Relaxed structures from a DFT study of the reaction N2H4 → NHNH2* + H* (dissociative adsorption) on bare α-quartz SiO2(0001), closed by siloxane bridges

They can include metastable forms, forms that only their symmetry keeps from distorting, and reference structures, such as a clean host or a free molecule. Many lattices were held, and may come from another functional. Learned potentials proposed many of the starting structures, and made any amorphous part.

A slab (18 H, 2 N, 77 O and 35 Si atoms), relaxed in r2SCAN+rVV10 with the first 56 atoms held:
132
Lattice="12.8783 0 0 -6.4392 11.153 0 0 0 25" pbc="T T F"
O 4.898 0.035 6
H 0.004 0.703 6.009
O 0.299 1.628 6
H 8.283 2.296 6.009
O 8.578 3.221 6
H 3.683 3.89 6.009
O 3.978 4.815 6
H -0.916 5.483 6.009
O -0.621 6.408 6
H 7.363 7.076 6.009
O 7.658 8.001 6
H 2.764 8.669 6.009
O 3.058 9.595 6
H -1.836 10.263 6.009
H 6.634 0.006 6.192
H 2.035 1.599 6.192
H 10.314 3.192 6.192
H 5.714 4.786 6.192
H 1.115 6.379 6.192
H -3.484 7.972 6.192
H 4.794 9.565 6.192
O 7.541 0.274 6.441
O 2.942 1.867 6.441
O -1.658 3.46 6.441
O 6.621 5.053 6.441
O 2.022 6.647 6.441
O -2.578 8.24 6.441
O 5.701 9.833 6.441
Si 4.106 0.968 7.098
Si -0.493 2.562 7.098
Si 7.786 4.155 7.098
Si 3.187 5.748 7.098
Si -1.413 7.341 7.098
Si 6.866 8.935 7.098
Si 2.267 10.528 7.098
O 9.677 0.513 7.697
O 5.077 2.107 7.697
O 0.478 3.7 7.697
O 8.757 5.293 7.697
O 4.157 6.887 7.697
O -0.442 8.48 7.697
O -5.042 10.073 7.697
O -0.869 1.538 8.291
O 7.41 3.131 8.291
O 2.81 4.724 8.291
O -1.789 6.317 8.291
O 6.49 7.911 8.291
O 1.891 9.504 8.291
O -2.709 11.097 8.291
Si 10.744 0.739 8.89
Si 6.144 2.333 8.89
Si 1.545 3.926 8.89
Si -3.054 5.519 8.89
Si 5.225 7.113 8.89
Si 0.625 8.706 8.89
Si -3.974 10.299 8.89
O 6.53 0.867 9.44
O 10.243 4.063 9.43
O 1 7.241 9.44
O -3.549 8.839 9.413
O 1.925 2.464 9.455
O 5.663 5.685 9.506
O 4.691 10.439 9.46
O 10.151 1.571 10.131
O 5.599 3.184 10.147
O 0.954 4.757 10.138
O -3.647 6.345 10.137
O 4.614 7.954 10.123
O 0.013 9.529 10.131
O -4.573 11.119 10.14
Si 1.834 1.471 10.716
Si 10.127 3.078 10.692
Si 0.912 6.261 10.71
Si -3.657 7.86 10.679
Si 4.601 9.445 10.72
Si -0.001 11.033 10.701
Si 5.566 4.681 10.775
O 8.784 3.193 11.593
O 4.148 4.755 11.594
O 7.887 8.018 11.586
O 5.129 0.005 11.657
O 7.691 0.209 11.665
O 0.518 1.573 11.666
O 3.075 1.824 11.69
O -1.529 3.434 11.689
O -0.408 6.337 11.659
O 2.138 6.678 11.678
O -2.418 8.219 11.656
O 3.295 9.527 11.685
O 5.838 9.825 11.693
O 6.684 5.023 11.872
Si 8.717 3.008 13.207
Si 4.093 4.629 13.211
Si 7.852 7.813 13.2
Si 7.827 0.299 13.274
Si 0.465 1.433 13.293
Si 3.198 1.914 13.302
Si -1.436 3.506 13.305
Si -0.475 6.212 13.285
Si 2.241 6.692 13.294
Si -2.317 8.31 13.27
Si 3.244 9.367 13.308
Si 5.966 9.868 13.306
Si -1.342 11.009 13.282
O 8.876 1.456 13.626
Si 6.844 5.106 13.57
O 7.986 6.273 13.599
O 4.214 3.091 13.691
O -0.424 4.67 13.739
O 3.29 7.818 13.743
O -1.277 9.454 13.692
O -5.902 11.037 13.728
O 7.345 3.558 13.795
O 2.714 5.232 13.777
O -1.817 6.888 13.838
O 6.506 8.436 13.816
O 3.761 0.516 13.867
O 6.38 0.6 13.92
O -0.883 2.095 13.852
O 1.742 2.181 13.938
O 9.967 3.78 13.899
O 5.283 5.441 13.923
O 0.791 6.978 13.93
O -3.781 8.608 13.866
O 1.901 10.042 13.858
O 4.517 10.111 13.964
N 7.061 5.216 15.637
H 8.041 5.097 15.893
H 6.507 3.365 16.029
H 6.808 6.144 15.975
H 5.331 4.445 16.188
N 6.301 4.271 16.449

A slab (18 H, 2 N, 77 O and 35 Si atoms), relaxed in r2SCAN+rVV10 with the first 56 atoms held:
132
Lattice="12.8783 0 0 -6.4392 11.153 0 0 0 25" pbc="T T F"
O 4.898 0.035 6
H 0.004 0.703 6.009
O 0.299 1.628 6
H 8.283 2.296 6.009
O 8.578 3.221 6
H 3.683 3.89 6.009
O 3.978 4.815 6
H -0.916 5.483 6.009
O -0.621 6.408 6
H 7.363 7.076 6.009
O 7.658 8.001 6
H 2.764 8.669 6.009
O 3.058 9.595 6
H -1.836 10.263 6.009
H 6.634 0.006 6.192
H 2.035 1.599 6.192
H 10.314 3.192 6.192
H 5.714 4.786 6.192
H 1.115 6.379 6.192
H -3.484 7.972 6.192
H 4.794 9.565 6.192
O 7.541 0.274 6.441
O 2.942 1.867 6.441
O -1.658 3.46 6.441
O 6.621 5.053 6.441
O 2.022 6.647 6.441
O -2.578 8.24 6.441
O 5.701 9.833 6.441
Si 4.106 0.968 7.098
Si -0.493 2.562 7.098
Si 7.786 4.155 7.098
Si 3.187 5.748 7.098
Si -1.413 7.341 7.098
Si 6.866 8.935 7.098
Si 2.267 10.528 7.098
O 9.677 0.513 7.697
O 5.077 2.107 7.697
O 0.478 3.7 7.697
O 8.757 5.293 7.697
O 4.157 6.887 7.697
O -0.442 8.48 7.697
O -5.042 10.073 7.697
O -0.869 1.538 8.291
O 7.41 3.131 8.291
O 2.81 4.724 8.291
O -1.789 6.317 8.291
O 6.49 7.911 8.291
O 1.891 9.504 8.291
O -2.709 11.097 8.291
Si 10.744 0.739 8.89
Si 6.144 2.333 8.89
Si 1.545 3.926 8.89
Si -3.054 5.519 8.89
Si 5.225 7.113 8.89
Si 0.625 8.706 8.89
Si -3.974 10.299 8.89
O 1.03 7.25 9.447
O 4.679 10.424 9.419
O 6.541 0.876 9.46
O 1.965 2.48 9.453
O 10.218 4.066 9.461
O 5.639 5.668 9.473
O -3.588 8.862 9.5
O 10.159 1.567 10.142
O 0.959 4.759 10.138
O -3.673 6.369 10.107
O 4.62 7.94 10.129
O 0.044 9.534 10.142
O -4.602 11.142 10.109
O 5.604 3.177 10.152
Si 1.857 1.479 10.703
Si 10.13 3.071 10.718
Si 5.553 4.68 10.744
Si 0.963 6.263 10.711
Si 4.617 9.446 10.689
Si 0.035 11.037 10.722
Si -3.698 7.846 10.753
O 4.182 4.728 11.619
O 5.879 9.848 11.608
O 7.723 0.233 11.693
O 0.546 1.628 11.651
O 3.108 1.772 11.681
O 8.82 3.164 11.675
O -1.501 3.434 11.685
O -0.344 6.363 11.673
O 2.207 6.634 11.677
O 7.898 7.994 11.735
O -2.418 8.177 11.703
O 3.32 9.537 11.662
O -1.27 11.13 11.683
O 6.724 5.07 11.782
O 8.641 5.976 12.901
Si 4.175 4.557 13.237
Si 6.046 9.873 13.213
Si 7.858 0.296 13.308
Si 0.522 1.43 13.27
Si 3.239 1.855 13.294
Si 8.79 3.015 13.296
Si -1.343 3.487 13.292
Si -0.362 6.19 13.291
Si 2.349 6.674 13.292
Si -2.264 8.251 13.308
Si 3.313 9.383 13.285
Si -1.309 10.96 13.304
Si 6.988 5.157 13.417
Si 7.92 7.657 13.381
H 9.395 5.709 13.458
O -5.81 11.028 13.648
O 8.877 1.468 13.717
O 4.272 3.013 13.674
O -0.305 4.636 13.702
O 3.382 7.827 13.712
O -1.229 9.404 13.711
O -0.831 2.069 13.847
O 2.837 5.234 13.818
O 6.556 8.47 13.763
O 3.775 0.448 13.865
O 1.793 2.17 13.93
O 7.491 3.701 13.923
O 10.078 3.786 13.933
O 5.422 5.296 13.903
O -1.721 6.825 13.865
O 0.898 6.954 13.941
O 1.973 10.043 13.863
O 4.599 10.142 13.89
O 6.404 0.557 13.952
O -3.693 8.455 14.016
N 7.422 6.419 14.739
H 8.305 6.106 15.144
H 5.713 6.224 15.705
H 6.335 7.72 15.751
N 6.576 6.738 15.854

A slab (18 H, 2 N, 77 O and 35 Si atoms), relaxed in r2SCAN+rVV10 with the first 56 atoms held:
132
Lattice="12.8783 0 0 -6.4392 11.153 0 0 0 25" pbc="T T F"
O 4.898 0.035 6
H 0.004 0.703 6.009
O 0.299 1.628 6
H 8.283 2.296 6.009
O 8.578 3.221 6
H 3.683 3.89 6.009
O 3.978 4.815 6
H -0.916 5.483 6.009
O -0.621 6.408 6
H 7.363 7.076 6.009
O 7.658 8.001 6
H 2.764 8.669 6.009
O 3.058 9.595 6
H -1.836 10.263 6.009
H 6.634 0.006 6.192
H 2.035 1.599 6.192
H 10.314 3.192 6.192
H 5.714 4.786 6.192
H 1.115 6.379 6.192
H -3.484 7.972 6.192
H 4.794 9.565 6.192
O 7.541 0.274 6.441
O 2.942 1.867 6.441
O -1.658 3.46 6.441
O 6.621 5.053 6.441
O 2.022 6.647 6.441
O -2.578 8.24 6.441
O 5.701 9.833 6.441
Si 4.106 0.968 7.098
Si -0.493 2.562 7.098
Si 7.786 4.155 7.098
Si 3.187 5.748 7.098
Si -1.413 7.341 7.098
Si 6.866 8.935 7.098
Si 2.267 10.528 7.098
O 9.677 0.513 7.697
O 5.077 2.107 7.697
O 0.478 3.7 7.697
O 8.757 5.293 7.697
O 4.157 6.887 7.697
O -0.442 8.48 7.697
O -5.042 10.073 7.697
O -0.869 1.538 8.291
O 7.41 3.131 8.291
O 2.81 4.724 8.291
O -1.789 6.317 8.291
O 6.49 7.911 8.291
O 1.891 9.504 8.291
O -2.709 11.097 8.291
Si 10.744 0.739 8.89
Si 6.144 2.333 8.89
Si 1.545 3.926 8.89
Si -3.054 5.519 8.89
Si 5.225 7.113 8.89
Si 0.625 8.706 8.89
Si -3.974 10.299 8.89
O 5.622 5.657 9.45
O -3.567 8.845 9.448
O 6.545 0.878 9.453
O 1.944 2.471 9.453
O 10.225 4.066 9.455
O 1.023 7.251 9.453
O 4.706 10.438 9.453
O 10.157 1.573 10.136
O 5.55 3.166 10.133
O 0.955 4.76 10.135
O -3.645 6.355 10.134
O 4.636 7.946 10.136
O 0.037 9.54 10.136
O -4.562 11.132 10.136
Si 1.864 1.481 10.718
Si 10.144 3.075 10.718
Si 5.539 4.668 10.715
Si 0.942 6.261 10.717
Si -3.653 7.858 10.712
Si 4.623 9.448 10.717
Si 0.025 11.042 10.718
O 7.708 0.249 11.687
O 0.55 1.585 11.667
O 3.108 1.841 11.686
O 8.833 3.18 11.668
O -1.487 3.434 11.685
O 4.227 4.776 11.666
O 6.784 5.025 11.68
O -0.371 6.365 11.668
O 2.186 6.62 11.686
O 7.911 7.979 11.658
O -2.409 8.21 11.684
O 3.31 9.556 11.665
O 5.867 9.806 11.688
O -1.289 11.146 11.666
Si 7.834 0.322 13.303
Si 0.51 1.433 13.293
Si 3.235 1.916 13.302
Si 8.786 3.026 13.295
Si -1.366 3.505 13.301
Si 4.19 4.624 13.292
Si 6.914 5.094 13.297
Si -0.409 6.213 13.293
Si 2.314 6.694 13.302
Si 7.868 7.809 13.28
Si -2.283 8.288 13.298
Si 3.268 9.402 13.291
Si 5.992 9.88 13.303
Si -1.329 10.997 13.292
O 8.871 1.474 13.707
O 4.267 3.072 13.705
O -0.336 4.662 13.712
O 7.956 6.253 13.673
O 3.347 7.85 13.704
O -1.254 9.444 13.706
O -5.852 11.034 13.709
O 7.432 3.674 13.839
O 1.919 10.055 13.85
O 3.761 0.497 13.851
O 6.38 0.603 13.933
O -0.84 2.088 13.851
O 1.78 2.194 13.932
O 10.058 3.792 13.931
O 2.842 5.278 13.853
O 5.462 5.387 13.928
O -1.759 6.869 13.855
O 0.859 6.974 13.934
O 6.523 8.46 13.852
O -3.738 8.561 13.933
O 4.539 10.159 13.934
H 9.367 5.674 15.602
H -4.146 7.638 16.447
N 8.876 5.598 16.489
H 7.31 6.827 16.5
N 8.257 6.84 16.861
H 9.563 5.386 17.204

A slab (18 H, 2 N, 77 O and 35 Si atoms), relaxed in r2SCAN+rVV10 with the first 56 atoms held:
132
Lattice="12.8783 0 0 -6.4392 11.153 0 0 0 25" pbc="T T F"
O 4.898 0.035 6
H 0.004 0.703 6.009
O 0.299 1.628 6
H 8.283 2.296 6.009
O 8.578 3.221 6
H 3.683 3.89 6.009
O 3.978 4.815 6
H -0.916 5.483 6.009
O -0.621 6.408 6
H 7.363 7.076 6.009
O 7.658 8.001 6
H 2.764 8.669 6.009
O 3.058 9.595 6
H -1.836 10.263 6.009
H 6.634 0.006 6.192
H 2.035 1.599 6.192
H 10.314 3.192 6.192
H 5.714 4.786 6.192
H 1.115 6.379 6.192
H -3.484 7.972 6.192
H 4.794 9.565 6.192
O 7.541 0.274 6.441
O 2.942 1.867 6.441
O -1.658 3.46 6.441
O 6.621 5.053 6.441
O 2.022 6.647 6.441
O -2.578 8.24 6.441
O 5.701 9.833 6.441
Si 4.106 0.968 7.098
Si -0.493 2.562 7.098
Si 7.786 4.155 7.098
Si 3.187 5.748 7.098
Si -1.413 7.341 7.098
Si 6.866 8.935 7.098
Si 2.267 10.528 7.098
O 9.677 0.513 7.697
O 5.077 2.107 7.697
O 0.478 3.7 7.697
O 8.757 5.293 7.697
O 4.157 6.887 7.697
O -0.442 8.48 7.697
O -5.042 10.073 7.697
O -0.869 1.538 8.291
O 7.41 3.131 8.291
O 2.81 4.724 8.291
O -1.789 6.317 8.291
O 6.49 7.911 8.291
O 1.891 9.504 8.291
O -2.709 11.097 8.291
Si 10.744 0.739 8.89
Si 6.144 2.333 8.89
Si 1.545 3.926 8.89
Si -3.054 5.519 8.89
Si 5.225 7.113 8.89
Si 0.625 8.706 8.89
Si -3.974 10.299 8.89
O 6.542 0.876 9.45
O 10.228 4.064 9.448
O 5.619 5.656 9.45
O 1.946 2.472 9.453
O 1.023 7.251 9.453
O -3.576 8.844 9.453
O 4.704 10.437 9.452
O 10.158 1.572 10.137
O 5.56 3.166 10.138
O 0.954 4.759 10.135
O -3.642 6.352 10.137
O 4.636 7.946 10.136
O 0.032 9.538 10.134
O -4.562 11.134 10.136
Si 1.863 1.483 10.718
Si 10.145 3.076 10.713
Si 5.54 4.67 10.718
Si 0.94 6.261 10.717
Si -3.657 7.855 10.718
Si 4.623 9.448 10.717
Si 0.019 11.04 10.714
O 7.704 0.245 11.681
O 0.548 1.589 11.665
O 3.106 1.842 11.689
O 8.827 3.181 11.655
O -1.495 3.438 11.687
O 4.224 4.766 11.665
O 6.782 5.042 11.684
O -0.373 6.364 11.667
O 2.185 6.622 11.685
O 7.908 7.96 11.667
O -2.412 8.217 11.686
O 3.309 9.555 11.665
O 5.866 9.808 11.687
O -1.292 11.15 11.666
Si 7.831 0.318 13.295
Si 0.504 1.436 13.291
Si 3.229 1.917 13.305
Si 8.78 3.028 13.278
Si -1.373 3.509 13.303
Si 4.183 4.623 13.293
Si 6.904 5.106 13.303
Si -0.416 6.215 13.293
Si 2.308 6.693 13.301
Si 7.866 7.806 13.294
Si -2.289 8.289 13.302
Si 3.268 9.4 13.29
Si 5.991 9.88 13.303
Si -1.334 10.997 13.291
O 8.861 1.477 13.7
O 4.263 3.071 13.715
O -0.344 4.664 13.714
O 7.945 6.253 13.708
O 3.342 7.848 13.704
O -1.256 9.446 13.706
O -5.857 11.038 13.707
O -0.846 2.09 13.85
O 7.423 3.674 13.824
O 2.831 5.273 13.847
O 1.919 10.056 13.85
O 3.76 0.501 13.855
O 6.379 0.603 13.933
O 1.774 2.196 13.933
O 10.046 3.787 13.93
O 5.45 5.388 13.928
O -1.763 6.872 13.851
O 0.855 6.976 13.932
O 6.517 8.462 13.851
O -3.743 8.57 13.932
O 4.536 10.161 13.933
H 6.391 2.854 15.917
H 8.716 3.684 16.403
H 8.408 2.077 16.497
N 6.788 3.308 16.737
N 8.177 2.983 16.898
H 6.306 2.95 17.553

A slab (18 H, 2 N, 77 O and 35 Si atoms), relaxed in r2SCAN+rVV10 with the first 56 atoms held:
132
Lattice="12.8783 0 0 -6.4392 11.153 0 0 0 25" pbc="T T F"
O 4.898 0.035 6
H 0.004 0.703 6.009
O 0.299 1.628 6
H 8.283 2.296 6.009
O 8.578 3.221 6
H 3.683 3.89 6.009
O 3.978 4.815 6
H -0.916 5.483 6.009
O -0.621 6.408 6
H 7.363 7.076 6.009
O 7.658 8.001 6
H 2.764 8.669 6.009
O 3.058 9.595 6
H -1.836 10.263 6.009
H 6.634 0.006 6.192
H 2.035 1.599 6.192
H 10.314 3.192 6.192
H 5.714 4.786 6.192
H 1.115 6.379 6.192
H -3.484 7.972 6.192
H 4.794 9.565 6.192
O 7.541 0.274 6.441
O 2.942 1.867 6.441
O -1.658 3.46 6.441
O 6.621 5.053 6.441
O 2.022 6.647 6.441
O -2.578 8.24 6.441
O 5.701 9.833 6.441
Si 4.106 0.968 7.098
Si -0.493 2.562 7.098
Si 7.786 4.155 7.098
Si 3.187 5.748 7.098
Si -1.413 7.341 7.098
Si 6.866 8.935 7.098
Si 2.267 10.528 7.098
O 9.677 0.513 7.697
O 5.077 2.107 7.697
O 0.478 3.7 7.697
O 8.757 5.293 7.697
O 4.157 6.887 7.697
O -0.442 8.48 7.697
O -5.042 10.073 7.697
O -0.869 1.538 8.291
O 7.41 3.131 8.291
O 2.81 4.724 8.291
O -1.789 6.317 8.291
O 6.49 7.911 8.291
O 1.891 9.504 8.291
O -2.709 11.097 8.291
Si 10.744 0.739 8.89
Si 6.144 2.333 8.89
Si 1.545 3.926 8.89
Si -3.054 5.519 8.89
Si 5.225 7.113 8.89
Si 0.625 8.706 8.89
Si -3.974 10.299 8.89
O 6.545 0.876 9.449
O -3.554 8.845 9.435
O 1.938 2.468 9.452
O 10.231 4.066 9.45
O 5.633 5.665 9.467
O 1.016 7.249 9.452
O 4.698 10.438 9.454
O 10.156 1.574 10.135
O 5.554 3.168 10.132
O 0.957 4.759 10.138
O -3.649 6.353 10.132
O 4.629 7.948 10.132
O 0.031 9.537 10.134
O -4.568 11.127 10.136
Si 1.855 1.477 10.715
Si 10.14 3.077 10.713
Si 5.54 4.668 10.73
Si 0.935 6.261 10.717
Si -3.652 7.86 10.701
Si 4.615 9.447 10.718
Si 0.019 11.04 10.712
O 4.196 4.77 11.643
O 7.907 8.008 11.631
O 5.146 -0.001 11.661
O 7.705 0.237 11.68
O 0.541 1.582 11.664
O 3.099 1.834 11.684
O 8.821 3.185 11.652
O -1.499 3.435 11.69
O 6.751 5.004 11.736
O -0.38 6.355 11.668
O 2.173 6.638 11.687
O -2.405 8.203 11.673
O 3.304 9.544 11.672
O 5.855 9.816 11.687
Si 7.833 0.316 13.295
Si 0.499 1.429 13.29
Si 3.226 1.914 13.298
Si 8.769 3.026 13.274
Si -1.382 3.503 13.305
Si 4.164 4.626 13.267
Si -0.428 6.213 13.293
Si 2.294 6.693 13.302
Si 7.871 7.814 13.254
Si -2.292 8.293 13.288
Si 3.264 9.392 13.297
Si 5.988 9.87 13.302
Si -1.332 10.998 13.286
Si 6.896 5.104 13.369
O 7.989 6.255 13.606
O 8.868 1.472 13.688
O 4.253 3.076 13.698
O -0.36 4.664 13.723
O 3.33 7.841 13.723
O -1.254 9.444 13.695
O -5.864 11.031 13.711
O 7.417 3.653 13.846
O 2.81 5.266 13.837
O 6.517 8.445 13.833
O 3.762 0.501 13.853
O 6.38 0.6 13.93
O -0.848 2.087 13.852
O 1.771 2.186 13.932
O 10.037 3.785 13.932
O 5.413 5.405 13.923
O -1.775 6.874 13.855
O 0.841 6.973 13.936
O -3.747 8.586 13.904
O 1.918 10.054 13.856
O 4.536 10.143 13.944
H 9.093 5.892 15.753
N 7.213 5.407 16.169
H 6.43 5.94 16.531
N 8.411 6.136 16.464
H 7.197 4.49 16.609
H 8.794 5.874 17.368

A slab (18 H, 2 N, 77 O and 35 Si atoms), relaxed in r2SCAN+rVV10 with the first 56 atoms held:
132
Lattice="12.8783 0 0 -6.4392 11.153 0 0 0 25" pbc="T T F"
O 4.898 0.035 6
H 0.004 0.703 6.009
O 0.299 1.628 6
H 8.283 2.296 6.009
O 8.578 3.222 6
H 3.683 3.89 6.009
O 3.978 4.815 6
H -0.916 5.483 6.009
O -0.621 6.408 6
H 7.363 7.076 6.009
O 7.658 8.001 6
H 2.764 8.669 6.009
O 3.058 9.595 6
H -1.836 10.263 6.009
H 6.634 0.006 6.192
H 2.035 1.599 6.192
H 10.314 3.192 6.192
H 5.714 4.786 6.192
H 1.115 6.379 6.192
H -3.484 7.972 6.192
H 4.794 9.565 6.192
O 7.541 0.274 6.441
O 2.942 1.867 6.441
O -1.658 3.46 6.441
O 6.621 5.054 6.441
O 2.022 6.647 6.441
O -2.578 8.24 6.441
O 5.701 9.833 6.441
Si 4.106 0.968 7.098
Si -0.493 2.562 7.098
Si 7.786 4.155 7.098
Si 3.186 5.748 7.098
Si -1.413 7.342 7.098
Si 6.866 8.935 7.098
Si 2.267 10.528 7.098
O 9.677 0.514 7.697
O 5.077 2.107 7.697
O 0.478 3.7 7.697
O 8.757 5.293 7.697
O 4.157 6.887 7.697
O -0.442 8.48 7.697
O -5.042 10.073 7.697
O -0.869 1.538 8.291
O 7.41 3.131 8.291
O 2.81 4.724 8.291
O -1.789 6.317 8.291
O 6.49 7.911 8.291
O 1.891 9.504 8.291
O -2.709 11.097 8.291
Si 10.744 0.739 8.89
Si 6.144 2.333 8.89
Si 1.545 3.926 8.89
Si -3.054 5.519 8.89
Si 5.224 7.113 8.89
Si 0.625 8.706 8.89
Si -3.974 10.299 8.89
O 6.53 0.869 9.441
O 10.244 4.063 9.433
O 1.001 7.243 9.445
O -3.548 8.839 9.413
O 1.925 2.465 9.458
O 5.661 5.687 9.51
O 4.691 10.439 9.461
O 10.151 1.57 10.133
O 5.599 3.185 10.148
O 0.954 4.756 10.139
O -3.647 6.345 10.137
O 4.612 7.955 10.122
O 0.012 9.529 10.131
O -4.571 11.119 10.141
Si 1.835 1.471 10.718
Si 10.127 3.077 10.694
Si 0.911 6.26 10.712
Si -3.656 7.86 10.678
Si 4.6 9.445 10.72
Si -0.002 11.033 10.702
Si 5.566 4.681 10.779
O 8.785 3.191 11.596
O 4.151 4.753 11.603
O 7.887 8.019 11.584
O 5.129 0.005 11.657
O 7.69 0.209 11.666
O 0.519 1.57 11.668
O 3.075 1.825 11.694
O -1.529 3.431 11.692
O -0.409 6.335 11.661
O 2.136 6.673 11.682
O -2.418 8.219 11.656
O 3.294 9.526 11.686
O 5.836 9.824 11.694
O 6.685 5.024 11.875
Si 8.717 3.005 13.209
Si 4.096 4.628 13.221
Si 7.852 7.813 13.198
Si 7.826 0.297 13.276
Si 0.464 1.429 13.295
Si 3.198 1.913 13.305
Si -1.436 3.503 13.307
Si -0.477 6.211 13.287
Si 2.24 6.688 13.298
Si -2.317 8.309 13.27
Si 3.242 9.366 13.308
Si 5.963 9.865 13.307
Si -1.343 11.008 13.282
O 8.876 1.454 13.629
Si 6.847 5.105 13.574
O 7.99 6.273 13.596
O 4.213 3.089 13.699
O -0.427 4.669 13.742
O 3.287 7.817 13.745
O -1.277 9.453 13.692
O -5.904 11.033 13.731
O 7.344 3.555 13.795
O 2.717 5.232 13.786
O -1.819 6.888 13.839
O 6.505 8.433 13.814
O 3.76 0.513 13.868
O 6.379 0.599 13.921
O -0.883 2.093 13.856
O 1.741 2.176 13.941
O 9.966 3.777 13.902
O 5.288 5.438 13.934
O 0.789 6.974 13.934
O -3.781 8.609 13.865
O 1.899 10.042 13.859
O 4.515 10.108 13.966
N 7.083 5.219 15.637
H 8.068 5.117 15.881
H 6.521 3.364 16.002
H 6.817 6.144 15.973
H 5.374 4.456 16.265
N 6.354 4.26 16.461

A slab (18 H, 2 N, 77 O and 35 Si atoms), relaxed in r2SCAN+rVV10 with the first 56 atoms held:
132
Lattice="12.8783 0 0 -6.4392 11.153 0 0 0 25" pbc="T T F"
O 4.898 0.035 6
H 0.004 0.703 6.009
O 0.299 1.628 6
H 8.283 2.296 6.009
O 8.578 3.221 6
H 3.683 3.89 6.009
O 3.978 4.815 6
H -0.916 5.483 6.009
O -0.621 6.408 6
H 7.363 7.076 6.009
O 7.658 8.001 6
H 2.764 8.669 6.009
O 3.058 9.595 6
H -1.836 10.263 6.009
H 6.634 0.006 6.192
H 2.035 1.599 6.192
H 10.314 3.192 6.192
H 5.714 4.786 6.192
H 1.115 6.379 6.192
H -3.484 7.972 6.192
H 4.794 9.565 6.192
O 7.541 0.274 6.441
O 2.942 1.867 6.441
O -1.658 3.46 6.441
O 6.621 5.053 6.441
O 2.022 6.647 6.441
O -2.578 8.24 6.441
O 5.701 9.833 6.441
Si 4.106 0.968 7.098
Si -0.493 2.562 7.098
Si 7.786 4.155 7.098
Si 3.187 5.748 7.098
Si -1.413 7.341 7.098
Si 6.866 8.935 7.098
Si 2.267 10.528 7.098
O 9.677 0.513 7.697
O 5.077 2.107 7.697
O 0.478 3.7 7.697
O 8.757 5.293 7.697
O 4.157 6.887 7.697
O -0.442 8.48 7.697
O -5.042 10.073 7.697
O -0.869 1.538 8.291
O 7.41 3.131 8.291
O 2.81 4.724 8.291
O -1.789 6.317 8.291
O 6.49 7.911 8.291
O 1.891 9.504 8.291
O -2.709 11.097 8.291
Si 10.744 0.739 8.89
Si 6.144 2.333 8.89
Si 1.545 3.926 8.89
Si -3.054 5.519 8.89
Si 5.225 7.113 8.89
Si 0.625 8.706 8.89
Si -3.974 10.299 8.89
O 10.184 4.048 9.412
O 4.718 10.437 9.442
O 6.547 0.881 9.452
O 1.943 2.471 9.461
O 5.643 5.666 9.46
O 0.984 7.249 9.486
O -3.544 8.861 9.468
O 10.157 1.573 10.139
O 5.542 3.165 10.128
O 0.978 4.752 10.143
O -3.631 6.36 10.135
O 4.626 7.945 10.13
O 0.058 9.553 10.14
O -4.581 11.134 10.135
Si 1.881 1.478 10.721
Si 10.27 3.09 10.703
Si 5.571 4.665 10.715
Si 0.943 6.246 10.747
Si -3.616 7.857 10.724
Si 4.632 9.449 10.706
Si 0.048 11.053 10.724
H -0.469 2.922 11.361
O -1.268 3.453 11.496
O 7.734 0.291 11.68
O 0.558 1.649 11.681
O 3.116 1.811 11.699
O 4.268 4.792 11.674
O 6.839 4.967 11.67
O -0.343 6.264 11.734
O 2.206 6.618 11.687
O 7.949 7.986 11.667
O -2.359 8.18 11.693
O 3.325 9.575 11.657
O 5.887 9.792 11.665
O -1.259 11.151 11.683
O 9.093 3.308 11.789
Si 7.88 0.359 13.296
Si 0.498 1.478 13.327
Si 3.256 1.905 13.314
Si 4.241 4.625 13.297
Si 6.995 5.058 13.284
Si 2.341 6.699 13.303
Si 7.913 7.81 13.289
Si -2.231 8.264 13.311
Si 3.293 9.419 13.282
Si 6.029 9.882 13.278
Si -1.288 10.995 13.309
Si 8.984 3.052 13.385
Si -0.384 6.137 13.36
O -5.823 11.056 13.647
O 8.956 1.471 13.707
O 4.286 3.067 13.698
O 7.992 6.253 13.675
O 3.368 7.867 13.695
O -1.213 9.438 13.713
O 1.95 10.081 13.84
O 3.799 0.497 13.872
O 6.422 0.617 13.937
O 1.801 2.205 13.944
O 7.571 3.674 13.853
O -0.261 4.639 13.912
O 2.906 5.299 13.867
O 5.542 5.333 13.931
O -1.721 6.849 13.887
O 0.89 6.96 13.941
O 6.57 8.479 13.851
O -3.689 8.557 13.935
O 4.577 10.164 13.918
O -0.833 2.071 13.958
O 10.126 3.757 14.255
Si -1.197 3.527 14.616
N -0.981 3.582 16.279
H -0.204 4.02 16.746
H 11.156 1.813 16.9
H 10.144 3.092 17.109
N 11.112 2.792 17.171
